Computed values

Compound & Space group & Case & Functional & Remark & Lattice thermal conductivity along the most conductive direction at 300 K (BTE, r2SCAN+U) [W m⁻¹ K⁻¹] & Average κ$_{L}$ at 300 K without isotope scattering (r2SCAN+U, phonon BTE) [W m⁻¹ K⁻¹] & κ$_{ph}$,a (300 K, r2SCAN+U BTE) [W m⁻¹ K⁻¹] & Lattice contribution to the thermal conductivity along b at 300 K (Peierls–Boltzmann equation, r2SCAN with a Hubbard U correction) [W m⁻¹ K⁻¹] & r²SCAN+U Boltzmann transport lattice thermal conductivity κ$_{lat}$ along [001] at 300 K [W m⁻¹ K⁻¹] \\
\hline
hexagonal PbCoSiO$_{4}$ & P6$_{3}$ & temperature: 300 & r2SCAN+U & without scattering by spins & 1.13 & 1.10 & 1.13 & 1.13 & 1.02 \\